Compound & Symmetry & System & Functional & Remark & Result \\
\hline
tetragonal zircon BVO & I4_1/amd, No. 141 & Al-for-vanadium substitution (Al_V), 1 in every 6 substituted & MS2 & doubtful: it includes the strain energy of another functional's geometry & substitution energy 3.11 eV \\
In3Ga3N4As2 & Cm & - & r²SCAN+D4 & - & density of states within about 0.4 eV of the Fermi level 0.067 states/eV per atom \\